First-principles data

amorphous Si3N4, surface groups: 4.3 NH2/nm² + 4.3 NH/nm², reaction [C4H8O]* + Ru(tmm)(CO)3 → [C4H8O]Ru(tmm)(CO)2* + CO (Ru(tmm)(CO)3 = tricarbonyl(trimethylenemethane)ruthenium) at a full inhibitor layer of butanal (bound by butanal → C4H8O*; 0.9 per nm²), 1.16 nm² surface unit cell, gas-phase pressure of 10 Pa by transition-state theory on HSE06-D3(BJ)//r²SCAN+rVV10 (remark: not checked against measurements; a spectator ligand has slipped on or left its metal; its edge-sharing tetrahedra may be unusually reactive; one patch of a glass that a learned potential made; the slab has a lower form; with estimated vibrations) => log10 of the net rate per site in s⁻¹, ignoring competing reactions (150 °C) -26.9, log10 of the net rate per site in s⁻¹, ignoring competing reactions (250 °C) -21.8, log10 of the net rate per site in s⁻¹, ignoring competing reactions (350 °C) -18.3
Ru (0001), bare, reaction Ru(EtCp)2 → C14H17Ru* + H* (by C-H scission; Ru(EtCp)2 = bis(ethylcyclopentadienyl)ruthenium) at a full inhibitor layer of hexafluoroacetylacetone (enol) (bound by Hhfac → C5HO2F6* + ½ H2; 2.5 per nm²), less one molecule per cell,, 1.57 nm² surface unit cell, gas-phase pressure of 10 Pa by transition-state theory on optB88-vdW//r²SCAN+rVV10 (remark: not checked against measurements; assumes that the H is carried off; with estimated vibrations) => log10 of the net rate per site in s⁻¹, ignoring competing reactions (150 °C) 4.2, log10 of the net rate per site in s⁻¹, ignoring competing reactions (250 °C) 4.1, log10 of the net rate per site in s⁻¹, ignoring competing reactions (350 °C) 4.1
OH-terminated amorphous HfO2 (6.7 OH nm⁻²), reaction O-H* + Hf(NMe2)4 → O-Hf(NMe2)3* + HNMe2 (Hf(NMe2)4 = tetrakis(dimethylamido)hafnium) at a full inhibitor layer of chlorotrimethylsilane (bound by SiMe3Cl + H* → SiC3H9* + HCl; 2.5 per nm²), 1.19 nm² surface unit cell, gas-phase pressure of 10 Pa by transition-state theory on r²SCAN+rVV10 (remark: not checked against measurements; a surface atom is drawn up, over an unknown barrier; from a constrained structure, not a true saddle; one patch of a glass that a learned potential made; the true top may be higher; with estimated vibrations) => log10 of the net rate per site in s⁻¹, ignoring competing reactions (150 °C) -15.3, log10 of the net rate per site in s⁻¹, ignoring competing reactions (250 °C) -13.4, log10 of the net rate per site in s⁻¹, ignoring competing reactions (350 °C) -12.1
bare TiN(100) surface, reaction [C6H6N]* + Ru(C6H6)(chd) → [C6H6N]Ru(C6H6)* + chd (Ru(C6H6)(chd) = (benzene)(1,3-cyclohexadiene)ruthenium) at a full inhibitor layer of aniline (bound by aniline → C6H6N* + ½ H2; 4.5 per nm²), less one molecule per cell,, 1.78 nm² surface unit cell, gas-phase pressure of 10 Pa by transition-state theory on rev-vdW-DF2//r²SCAN+rVV10 (remark: not checked against measurements; a spectator ligand has slipped on or left its metal; an unconfirmed saddle; its electronic state is in doubt; the separated products may be too high; with estimated vibrations) => log10 of the net rate per site in s⁻¹, ignoring competing reactions (150 °C) -25.0, log10 of the net rate per site in s⁻¹, ignoring competing reactions (250 °C) -20.4, log10 of the net rate per site in s⁻¹, ignoring competing reactions (350 °C) -17.3
methylated amorphous SiO2 with 2.8 Si-CH3/nm² and 1.4 OH/nm² (model of SiOCH), reaction O-H* + Ru(tmm)(CO)3 → O-Ru(CO)3(tmm·H)* (Ru(tmm)(CO)3 = tricarbonyl(trimethylenemethane)ruthenium) at a full inhibitor layer of octylphosphonic acid (bound by OctPO3H2 + OH* → PC8H18O3* + H2O; 0.7 per nm²), 1.45 nm² surface unit cell, gas-phase pressure of 10 Pa by transition-state theory on r²SCAN+rVV10 (remark: not checked against measurements; one patch of a glass that a learned potential made; the product can fall back, so it assumes a further step that takes 1 s; the slab may have a lower form; with estimated vibrations) => log10 of the net rate per site in s⁻¹, ignoring competing reactions (150 °C) -25.9, log10 of the net rate per site in s⁻¹, ignoring competing reactions (250 °C) -23.6, log10 of the net rate per site in s⁻¹, ignoring competing reactions (350 °C) -22.0
hydroxylated ZrO2(-111) in the monoclinic phase, with 4.5 bridging OH/nm², reaction O-H* + Ru(tmm)(CO)3 → O-Ru(CO)3(tmm·H)* (Ru(tmm)(CO)3 = tricarbonyl(trimethylenemethane)ruthenium) at a full inhibitor layer of (dimethylamino)trimethylsilane (bound by SiMe3(NMe2) + H* → SiC3H9* + C2H7N; 3.0 per nm²), 1.33 nm² surface unit cell, gas-phase pressure of 10 Pa by transition-state theory on HSE06-D3(BJ)//r²SCAN+rVV10 (remark: not checked against measurements; from a constrained structure, not a true saddle; the final products' energy is unknown; with estimated vibrations) => log10 of the net rate per site in s⁻¹, ignoring competing reactions (150 °C) -46.3, log10 of the net rate per site in s⁻¹, ignoring competing reactions (250 °C) -37.5, log10 of the net rate per site in s⁻¹, ignoring competing reactions (350 °C) -31.6
AlN(0001), with NH2 on three in four of the top Al atoms and NH3 on the rest, reaction N-H* + SiMe3(NMe2) → N-SiMe3* + HNMe2 (SiMe3(NMe2) = (dimethylamino)trimethylsilane), 1.00 nm² cell, gas at 10 Pa by transition-state theory on optB88-vdW//r²SCAN+rVV10 (remark: r2SCAN+rVV10 missed its lab check on sticking probabilities; a lower path may exist; the polar slab has an unscreened field) => log10 of the net rate per site in s⁻¹, ignoring competing reactions (150 °C) -27.3, log10 of the net rate per site in s⁻¹, ignoring competing reactions (250 °C) -22.7, log10 of the net rate per site in s⁻¹, ignoring competing reactions (350 °C) -19.6, log10 of the net rate per site in s⁻¹, ignoring competing reactions (450 °C) -17.3
bare Mo(110), reaction RuCp2 → C10H9Ru* + H* (by C-H scission; RuCp2 = bis(cyclopentadienyl)ruthenium), 1.12 nm² cell, gas at 10 Pa by transition-state theory on rev-vdW-DF2//r²SCAN+rVV10 (remark: this method missed its lab check on sticking probabilities; assumes that the H is carried off; crowded by its periodic images; the adsorbed molecule has a nearly broken bond) => log10 of the net rate per site in s⁻¹, ignoring competing reactions (150 °C) 4.2, log10 of the net rate per site in s⁻¹, ignoring competing reactions (250 °C) 4.2, log10 of the net rate per site in s⁻¹, ignoring competing reactions (350 °C) 4.1, log10 of the net rate per site in s⁻¹, ignoring competing reactions (450 °C) 4.1
OH-terminated amorphous Al2O3 (7.2 OH nm⁻²), reaction Mo(PhEt)2 → Mo(PhEt)* + PhEt (Mo(PhEt)2 = bis(ethylbenzene)molybdenum), 2.22 nm² surface unit cell, gas-phase pressure of 10 Pa by transition-state theory on r²SCAN+rVV10 (remark: this method missed its lab check on sticking probabilities; a lower path may exist; one patch of a glass that a learned potential made; other bonds change too; the saddle may be that of another motion; the slab has a lower form; with estimated vibrations) => log10 of the net rate per site in s⁻¹, ignoring competing reactions (150 °C) -15.5, log10 of the net rate per site in s⁻¹, ignoring competing reactions (250 °C) -12.9, log10 of the net rate per site in s⁻¹, ignoring competing reactions (350 °C) -11.2, log10 of the net rate per site in s⁻¹, ignoring competing reactions (450 °C) -10.0
Co (0001), bare, reaction Ru(EtCp)2 → C14H17Ru* + H* (by C-H scission; Ru(EtCp)2 = bis(ethylcyclopentadienyl)ruthenium) at a full inhibitor layer of (dimethylamino)trimethylsilane (bound by SiMe3(NMe2) → SiC5H14N* + ½ H2; 2.0 per nm²), 1.47 nm² surface unit cell, gas-phase pressure of 10 Pa by transition-state theory on optB88-vdW//r²SCAN+rVV10 (remark: not checked against measurements; assumes that the H is carried off; the inhibitors move aside, over an unknown barrier; with estimated vibrations) => log10 of the net rate per site in s⁻¹, ignoring competing reactions (150 °C) -0.8, log10 of the net rate per site in s⁻¹, ignoring competing reactions (250 °C) -0.9, log10 of the net rate per site in s⁻¹, ignoring competing reactions (350 °C) -0.9
Mo native oxide, modeled as a-MoO3 with 4.1 OH/nm², reaction Ru(C6H6)(chd) → Ru(C6H6)* + chd (Ru(C6H6)(chd) = (benzene)(1,3-cyclohexadiene)ruthenium), 1.46 nm² surface unit cell, gas-phase pressure of 10 Pa by transition-state theory on HSE06-D3(BJ)//r²SCAN+rVV10 (remark: r2SCAN+rVV10 missed its lab check on sticking probabilities; a lower path may exist; an upper limit; from a constrained structure, not a true saddle; one patch of a glass that a learned potential made; with estimated vibrations) => log10 of the net rate per site in s⁻¹, ignoring competing reactions (150 °C) -9.6, log10 of the net rate per site in s⁻¹, ignoring competing reactions (250 °C) -5.7, log10 of the net rate per site in s⁻¹, ignoring competing reactions (350 °C) -4.8, log10 of the net rate per site in s⁻¹, ignoring competing reactions (450 °C) -4.4
W (110), bare, reaction Mo(CO)6 → Mo(CO)5* + CO* at a full inhibitor layer of acetic acid (bound by AcOH → C2H3O2* + ½ H2; 7.4 per nm²), 1.48 nm² surface unit cell, gas-phase pressure of 10 Pa by transition-state theory on rev-vdW-DF2//r²SCAN+rVV10 (remark: not checked against measurements; a structure isn't fully relaxed; from a constrained structure, not a true saddle; the final products' energy is unknown; the inhibitors move aside, over an unknown barrier; with estimated vibrations) => log10 of the net rate per site in s⁻¹, ignoring competing reactions (150 °C) -74.1, log10 of the net rate per site in s⁻¹, ignoring competing reactions (250 °C) -60.4, log10 of the net rate per site in s⁻¹, ignoring competing reactions (350 °C) -51.1
disordered RuO2 layer on Ru(0001), with 3.8 OH per nm² (a model of ruthenium's native oxide), reaction Ru(tmm)(CO)3 → Ru(tmm)(CO)2* + CO (Ru(tmm)(CO)3 = tricarbonyl(trimethylenemethane)ruthenium) at a full inhibitor layer of butanethiol (bound by BuSH + OH* → C4H9S* + H2O; 3.8 per nm²), less one molecule per cell,, 1.57 nm² cell, gas at 10 Pa by transition-state theory on rev-vdW-DF2//r²SCAN+rVV10 (remark: not checked against measurements; a spectator ligand has slipped on or left its metal; an unconfirmed saddle; its electronic state is in doubt; one patch of a glass that a learned potential made; the reference layer relaxed to a lower form; with estimated vibrations) => log10 of the net rate per site in s⁻¹, ignoring competing reactions (150 °C) -27.7, log10 of the net rate per site in s⁻¹, ignoring competing reactions (250 °C) -22.7, log10 of the net rate per site in s⁻¹, ignoring competing reactions (350 °C) -19.2
Cu (111), bare, reaction Hf(NEtMe)4 → C12H31HfN4* + H* (by C-H scission; Hf(NEtMe)4 = tetrakis(ethylmethylamido)hafnium), 1.48 nm² surface unit cell, gas-phase pressure of 10 Pa by transition-state theory on r²SCAN+rVV10 (remark: this method missed its lab check on sticking probabilities; assumes that the H is carried off; with estimated vibrations) => log10 of the net rate per site in s⁻¹, ignoring competing reactions (150 °C) 4.1, log10 of the net rate per site in s⁻¹, ignoring competing reactions (250 °C) 4.1, log10 of the net rate per site in s⁻¹, ignoring competing reactions (350 °C) 4.0, log10 of the net rate per site in s⁻¹, ignoring competing reactions (450 °C) 4.0
Ge(100)-(2×1), with one H on each dimer atom, reaction Ge-H* + SiH4 → Ge-SiH3* + H2, 1.28 nm² cell, gas at 10 Pa by transition-state theory on ωB97M-V//r²SCAN+rVV10 (remark: r2SCAN+rVV10 missed its lab check on sticking probabilities; other bonds change too) => log10 of the net rate per site in s⁻¹, ignoring competing reactions (150 °C) -21.7, log10 of the net rate per site in s⁻¹, ignoring competing reactions (250 °C) -17.1, log10 of the net rate per site in s⁻¹, ignoring competing reactions (350 °C) -14.0, log10 of the net rate per site in s⁻¹, ignoring competing reactions (450 °C) -11.7
hexagonal-phase La2O3(0001) hydroxylated to 10.0 OH groups/nm², reaction BuSH → SBu* + H* (by S-H scission; BuSH = butanethiol), 1.20 nm² surface unit cell, gas-phase pressure of 10 Pa by transition-state theory on HSE06-D3(BJ)//r²SCAN+rVV10 (remark: r2SCAN+rVV10 missed its lab check on sticking probabilities; includes a rearrangement of the surface; no saddle was found; the product can fall back, so it assumes a further step that takes 1 s; the slab has a lower form; the surface has many forms, and lower ones may exist; with estimated vibrations) => log10 of the net rate per site in s⁻¹, ignoring competing reactions (150 °C) 3.9, log10 of the net rate per site in s⁻¹, ignoring competing reactions (250 °C) 0.8, log10 of the net rate per site in s⁻¹, ignoring competing reactions (350 °C) -1.5, log10 of the net rate per site in s⁻¹, ignoring competing reactions (450 °C) -3.1
Co native oxide surface model: wurtzite CoO(0001), 5.7 OH/nm², all bridging, reaction MoCl5 → MoCl4* + Cl* at a full inhibitor layer of butanethiol (bound by BuSH + OH* → C4H9S* + H2O; 5.7 per nm²), 1.40 nm² surface unit cell, gas-phase pressure of 10 Pa by transition-state theory on HSE06-D3(BJ)//r²SCAN+rVV10 (remark: not checked against measurements; a higher saddle may lie on the way; a surface atom is drawn up, over an unknown barrier; from a constrained structure, not a true saddle; its electronic state is in doubt; other bonds change too; the product can fall back, so it assumes a further step that takes 1 s; the top may be a constrained point on the way into the layer; with estimated vibrations) => log10 of the net rate per site in s⁻¹, ignoring competing reactions (250 °C) -18.9, log10 of the net rate per site in s⁻¹, ignoring competing reactions (400 °C) -14.7, log10 of the net rate per site in s⁻¹, ignoring competing reactions (550 °C) -12.0
Cu2O(100) with 5.6 bridging OH per nm² (a model of copper's native oxide), reaction O-H* + Hf(NMe2)4 → O-Hf(NMe2)3* + HNMe2 (Hf(NMe2)4 = tetrakis(dimethylamido)hafnium) at a full inhibitor layer of ethanol (bound by EtOH + OH* → C2H5O* + H2O; 5.6 per nm²), less one molecule per cell,, 1.43 nm² cell, gas at 10 Pa by transition-state theory on rev-vdW-DF2//r²SCAN+rVV10 (remark: not checked against measurements; with estimated vibrations) => log10 of the net rate per site in s⁻¹, ignoring competing reactions (150 °C) -15.2, log10 of the net rate per site in s⁻¹, ignoring competing reactions (250 °C) -13.5, log10 of the net rate per site in s⁻¹, ignoring competing reactions (350 °C) -12.4
model native oxide of W: a-WO3, 4.1 OH nm⁻², reaction O-H* + MoCl5 → O-MoCl4* + HCl, 1.46 nm² surface unit cell, gas-phase pressure of 10 Pa by transition-state theory on rev-vdW-DF2//r²SCAN+rVV10 (remark: this method missed its lab check on sticking probabilities; a lower path may exist; one patch of a glass that a learned potential made) => log10 of the net rate per site in s⁻¹, ignoring competing reactions (150 °C) -0.3, log10 of the net rate per site in s⁻¹, ignoring competing reactions (250 °C) -0.1, log10 of the net rate per site in s⁻¹, ignoring competing reactions (350 °C) -0.1, log10 of the net rate per site in s⁻¹, ignoring competing reactions (450 °C) -0.1
OH-terminated amorphous InGaZnO4 (6.9 OH nm⁻²), reaction C4H9S* → C4H8 + S* + H* at a full inhibitor layer of butanethiol (bound by BuSH + OH* → C4H9S* + H2O; 5.2 per nm²), surface cell area 1.16 nm² by transition-state theory on optB88-vdW//r²SCAN+rVV10 (remark: r2SCAN+rVV10 missed its lab check on layers' densities and losses; one patch of a glass that a learned potential made; other bonds change too; the loss may only thin the layer; the slab has a lower form; with estimated vibrations) => log10 of the net rate per site in s⁻¹, ignoring competing reactions (150 °C) -7.9, log10 of the net rate per site in s⁻¹, ignoring competing reactions (250 °C) -3.9, log10 of the net rate per site in s⁻¹, ignoring competing reactions (350 °C) -1.2, log10 of the net rate per site in s⁻¹, ignoring competing reactions (450 °C) 0.8
amorphous Ta2O5 with 4.7 OH per nm², reaction O-H* + MoOF4 → O-MoOF3* + HF, 1.27 nm² cell, gas at 10 Pa by transition-state theory on optB88-vdW//r²SCAN+rVV10 (remark: r2SCAN+rVV10 missed its lab check on sticking probabilities; a lower path may exist; a proton moves first, over the path's highest saddle; includes a surface proton's move; one patch of a glass that a learned potential made; the slab has a lower form; with estimated vibrations) => log10 of the net rate per site in s⁻¹, ignoring competing reactions (150 °C) 4.3, log10 of the net rate per site in s⁻¹, ignoring competing reactions (250 °C) 4.2, log10 of the net rate per site in s⁻¹, ignoring competing reactions (350 °C) 4.2, log10 of the net rate per site in s⁻¹, ignoring competing reactions (450 °C) 4.2